First-principles data

According to r²SCAN+rVV10, C$_{20}$H$_{22}$CuN$_4$O$_8$ (space group P$\bar{1}$) has a cell volume per atom of 8.7 Å³/atom. According to r2SCAN, CaNi$_2$RuGa$_4$ (space group R$\bar{3}$m) has a cell volume per atom of 16.2 Å³/atom. According to r2SCAN, Ta$_4$CuGa (space group I422) has a cell volume per atom of 16.3 Å³/atom. According to r2SCAN, Ca$_3$Au$_8$Bi (space group R3m) has a cell volume per atom of 21.3 Å³/atom. According to r²SCAN+rVV10, C$_{12}$H$_{14}$Cl$_2$N$_6$O$_4$ (space group P$\bar{1}$) has a cell volume per atom of 10.0 Å³/atom. At the r2SCAN level, MnSc$_2$Se$_4$ (space group C2/m) shows a cell volume per atom of 23.1 Å³/atom. According to r²SCAN+rVV10, triclinic C8H22CeCl3O3 (space group P-1) has a cell volume per atom of 10.1 Å³/atom. According to r²SCAN+rVV10, Bi$_2$Po$_3$ (space group R$\bar{3}$m) has a cell volume per atom of 36.8 Å³/atom. According to r2SCAN, LiAcPuO$_5$ (space group C2/c) has a cell volume per atom of 15.5 Å³/atom. At the r2SCAN level, GdTiO3Cl (space group C2/m) shows a cell volume per atom of 15.3 Å³/atom. According to r2SCAN, Ag5ZnIn (space group P4/mmm) has a cell volume per atom of 18.4 Å³/atom. At the r²SCAN+rVV10 level, C$_{16}$H$_{10}$N$_4$O$_4$PbS$_2$ (space group P2/c) shows a cell volume per atom of 10.7 Å³/atom.